Simulation summary

hexagonal TiB₂; PBE; DOS within ~0.2 eV of E_F 0.130 states/eV per atom; direction-averaged ρλ 23.19 10⁻¹⁶ Ω m²; ρλ figure of merit for basal-plane transport 21.12 10⁻¹⁶ Ω m²; ρ_0λ along c 28.83 10⁻¹⁶ Ω m²
Ca5Cl2Br8 [P4/n], on the lattice of Sr5Cl2Br8; PBE; calculated lowest direct band-gap energy E_dir 4.298 eV
Ca₂CoWS₆ [Fm-3m, cubic], under 8 GPa; PBE; magnetization M 0.09 μ_B/atom
TaPbSe₂ [P-6m2, hexagonal], -1% [11-20] uniaxial strain; PBEsol; average strain perpendicular to the loading direction 0.222 %
wurtzite CdTe [P63mc]; PW91; wavenumber of the lowest-lying optical phonon at the Brillouin zone centre (negative if imaginary) 28.46 cm-1
zincblende CdS [F-43m, cubic], under biaxial strain of -0.75% in the (110) plane; PBE; reciprocal of the direction-averaged inverse hole effective mass 0.299 m₀; vs observed: unstrained CdS (P63mc): hole mass = 0.8 m_e (300 K)
ordered Ga₀.₅Al₀.₅N [P4/mmm, tetragonal]; PBEsol; calculated E_gap 1.07 eV
V₃Al₉Ge [P6₃/mmc, hexagonal]; PBE; formation energy from the elements -0.16 eV per atom
t-ZrO₂, under biaxial strain of -0.5% in the (001) plane; rev-vdW-DF2 (remark: doubtful: the cell isn't fully relaxed); calculated E_gap 4.06 eV; vs observed: unstrained ZrO2 (tetragonal, P42/nmc): band gap = 5.8 eV
GaTe [R3m], on the lattice of GaSe; r²SCAN+D3(BJ); calculated E_gap 0.28 eV; vs observed: unstrained GaTe (layered, C2/m): band gap = 1.8 eV (0 K)
ZrWO₅ [I4mm, tetragonal], under 5 GPa; PBEsol; average volume per atom 18.7 Å³/atom
ordered AlAs₀.₅Sb₀.₅ [P3m1, trigonal], under biaxial strain of +1% in the (0001) plane; PET-OMAD-S (machine-learned potential); wavenumber of the lowest-lying optical phonon at the Brillouin zone centre (negative if imaginary) 58.99 cm-1
Mg₆S₃Te₂Se [P31m, trigonal]; PBEsol (remark: doubtful: it includes the strain energy of another functional's geometry); formation energy from the elements -1.14 eV per atom
CeLaCo₂Si₂ [P4mm, tetragonal], under biaxial strain of +1% in the (001) plane; PBEsol; largest atomic spin magnetic moment 0.475 μB; strain energy per atom 1.567 meV per atom; average in-plane normal stress (+ tensile, − compressive) 1.337 GPa
ordered CoGe₀.₂₅Si₀.₇₅ [R3, rhombohedral], +1% [11-20] uniaxial strain; LDA; average volume per atom 10.7 Å³/atom
Pb4SnTe5 [I4/mmm]; PBEsol (remark: without LO-TO splitting); top zone-centre optical mode 113 cm-1
WMoSeS2Te, sheet, +0.8% uniaxial strain along a shortest lattice vector; PBE (remark: doubtful); electron affinity χ 4.38 eV
In [R-3m]; r2SCAN; volumetric mass density 7.078 g/cm3; lattice parameter along the a axis 3.607 Å; lattice parameter c 7.171 Å; mean In-site bond distance (CN = 6) 3.170 Å; vs observed: In (face-centred tetragonal, I4/mmm): density = 7.29 g/cm³ (293 K, X-ray diffraction)
Cd3Ga2O6 [R3m]; PBEsol; single-crystal elastic constant C44 16.45 GPa
AuBr, sheet, uniaxially strained in-plane by +1.5%, normal to a shortest lattice vector; PBEsol (remark: doubtful); mean nearest-neighbour distance 2.488 Å; minimum first-shell coordination distance d_min of Br 2.488 Å; longest Br–neighbour distance in the first coordination sphere 2.488 Å; resulting in-plane strain in the transverse direction -1.060 %
K3NaLi4S4 [P-43m], on the lattice of NaAg3Li4S4; HSE06; calculated E_gap 4.83 eV
Sr₃Ru₂SnO₉ [Cmmm, orthorhombic], under biaxial strain of +1.5% in the (001) plane; PBE; longest Sn–neighbour distance in the first coordination sphere 2.087 Å; strain perpendicular to the (001) plane -0.760 %
FeCoNi2 [Pmm2], +1% uniaxial strain along [001], other dimensions held; LDA; calculated E_gap 0.00 eV
K₂CaH₂Cl₂ [P4/mmm, tetragonal]; WC; calculated lowest direct band-gap energy E_dir 3.369 eV